Simulation summary

gaseous triphenylbismuth (BiPh3), Bi atom (bonded to 3 C), isolated molecule by PBEsol ΔSCF on r2SCAN+rVV10 geometries (remark: its lab check passed, but lacked some of these elements) → core-level Bi 4f7/2 binding-energy shift (relative to Bi bonded to 3 C in gaseous BiMe3) -0.27 eV
gaseous tris(dimethylamido)bismuth (Bi(NMe2)3), Bi atom (bonded to 3 N), isolated molecule by PBEsol ΔSCF on r2SCAN+rVV10 geometries (remark: its lab check passed, but lacked some of these elements) → core-level Bi 4f7/2 binding-energy shift (relative to Bi bonded to 3 C in gaseous BiMe3) 0.29 eV
gaseous bismuth trichloride (BiCl3), Bi atom (bonded to 3 Cl), isolated molecule by HSE06 ΔSCF on r2SCAN+rVV10 geometries (remark: its lab check passed, but lacked some of these elements) → core-level Bi 4f7/2 binding-energy shift (relative to Bi bonded to 3 C in gaseous BiMe3) 3.40 eV